formula & symmetry & case & theory & remark & result & observed \\
\hline
HgCl (dimercury dichloride) & I4/mmm, no. 139 & start: r²SCAN & GW (G0W0@r²SCAN) & - & calculated band-gap energy 3.98 eV & band gap 3.5 eV \\
Rb$_{2}$ICl & Fm$\bar{3}$m, no. 225 & - & r²SCAN+rVV10 & - & formation energy -1.94 eV per atom & - \\
CuAlSnS4 & I-4 & - & r2SCAN & - & formation energy -0.73 eV per atom & - \\
NaMn2CuAs2 & I41md & - & r2SCAN & - & maximum magnetic moment on an individual atom 3.95 μB; saturation magnetization 0.00 T; min(E$_{non}$-FM) − E$_{FM}$ -425.1 meV per magnetic atom & - \\
Mn$_{2}$SiO$_{5}$ & C2/c, no. 15 & - & r2SCAN & - & V/N 11.2 Å³/atom & - \\
iron niobium iodide (FeNbI$_{6}$) & P$\bar{1}$, no. 2 & - & r²SCAN+U & the magnetic order is undecided & maximum magnetic moment on an individual atom 3.61 μB; saturation magnetization 0.12 T; Fermi-level spin polarization magnitude 100 %; min(E$_{non}$-FM) − E$_{FM}$ 2 meV per magnetic atom & - \\
strontium zinc phosphide (SrZn$_{2}$P$_{2}$) & P$\bar{3}$m1, no. 164 & - & the Wannier-Mott model (on r²SCAN's masses and permittivity) & - & calculated excitonic binding energy entering the optical bandgap 0.02 eV & - \\
neodymium iron oxide (Nd$_{3}$Fe$_{4}$O$_{12}$) & Pm, no. 6 & - & r²SCAN+U & 4f moments left out & net magnetic moment μ 0.00 μB/atom & - \\
gold vanadium fluoride (AuVF$_{7}$) & P1, no. 1 & - & r²SCAN linear response & - & linear-response magnon bandwidth W 402 meV; Curie-Weiss temperature from linear response -234 K; magnon velocity v$_{m}$ calculated by the linear-response method 264.2 km s⁻¹ & - \\
radium dysprosium oxide (Ra$_{3}$Dy$_{4}$O$_{9}$) & P3, no. 143 & - & HSE06 & 4f levels left out & calculated minimum direct band gap 4.44 eV & - \\
CaCrO$_{5}$As & C2/c, no. 15 & - & r²SCAN+U & - & V/N 11.9 Å³/atom & - \\
KHBOF$_{3}$ & P2$_{1}$, no. 4 & - & r²SCAN+rVV10 & - & net magnetic moment μ 0.00 μB/atom & - \\